According to r²SCAN+rVV10//rev-vdW-DF2, SiF adsorbed on Mo(110) precovered with 14.3 Si per nm² (1.12 nm² cell) (remark: the same calculation in rev-vdW-DF2 missed its lab check on clean surfaces) has a formation energy referenced to gas-phase HF, SiH4 and H2 of -1.56 eV and a ΔΔE_ads vs. clean surface (positive = weaker binding) of 1.27 eV.

At the r²SCAN+rVV10//rev-vdW-DF2 level, NH2 adsorbed on Ru(0001) precovered with 1.9 chd per nm² (1.59 nm² cell, chd: 1,3-cyclohexadiene) (remark: the same calculation in rev-vdW-DF2 missed its lab check on clean surfaces) shows a reaction energy of formation from gaseous NH3 and gaseous H2 of -0.60 eV.

At the DFT-r2SCAN level, nitrogen substituting for oxygen in amorphous InGaZnO4 generated with a cooling rate of 3 K/ps (where the host O had bonds of 1.99 Å to Zn and 2.03 and 2.05 Å to In, Fermi level at the bottom of the conduction band, with respect to 1/2 N2 and 1/2 O2) (remark: a learned potential made the glass; not checked against measurements, and a related check on crystals missed; one site in one model) shows a ΔEf (charge +1) of 5.67 eV and a ΔEf (charge -1) of 4.02 eV.

According to optB88-vdW//rev-vdW-DF2, CCHC adsorbed on the Rh(111) surface precovered with 4.0 × 10^14 CO/cm² (periodic surface cell of 1.01 square nanometres) (remark: the same calculation in rev-vdW-DF2 missed its lab check on clean surfaces) has a reaction energy of formation from gaseous CH4 and gaseous H2 of 4.00 eV and a ΔΔE_ads vs. clean surface (positive = weaker binding) of 0.00 eV.

According to DFT-HSE06, substitutional Cl at the O site in a-InGaZnO with In:Ga:Zn = 5:1:6 (O site, d(In–O) = 2.14, 2.20, 2.21 Å in the defect-free cell, EF = E_CBM, chemical potentials from ½Cl2 and ½O2) (remark: a learned potential made the glass; not checked against measurements; one site in one model) has a ΔEf (charge +1) of 0.92 eV.

At the r²SCAN+rVV10//rev-vdW-DF2 level, cyclo[CCHCHCHCH] adsorbed on Si-terminated CoSi2(111) precovered with 2.0 Co(Cp) per nm² (periodic surface cell of 1.49 square nanometres) (remark: the same calculation in rev-vdW-DF2 missed its lab check on clean surfaces) shows a reaction energy of formation from gaseous CH4 and gaseous H2 of 6.51 eV.

According to r²SCAN+rVV10//rev-vdW-DF2, ring-C5 adsorbed on Ir(111) (ring-C5: a ring of bare carbon atoms) (remark: the same calculation in rev-vdW-DF2 missed its lab check) has a reaction energy of formation from gaseous CH4 and gaseous H2 of 10.96 eV.

At the RPBE//rev-vdW-DF2 level, Zn(C2H5)/W(110) (remark: the same calculation in rev-vdW-DF2 missed its lab check) shows a formation energy E_f with respect to solid zinc and gaseous CH4 and H2 of 1.05 eV.

At the RPBE//rev-vdW-DF2 level, COOH on the Ru/Si-terminated CsCl-type RuSi(110) surface (remark: the same calculation in rev-vdW-DF2 missed its lab check) shows a formation energy referenced to gas-phase H2O, CH4 and H2 of 2.27 eV.